{"compound": "ScRu2Bi", "space_group": "Fm-3m", "method": "DFT (r2SCAN)", "remark": "doubtful", "⟨v_F⟩ [10⁵ m/s]": 2.549}
{"compound": "Y2IrIn", "space_group": "P4/mmm", "method": "hybrid DFT (HSE06)", "⟨v_F⟩ [10⁵ m/s]": 4.287}
{"compound": "IrRh", "space_group": "Pmmn", "method": "hybrid DFT (HSE06)", "remark": "doubtful", "⟨v_F⟩ [10⁵ m/s]": 5.903}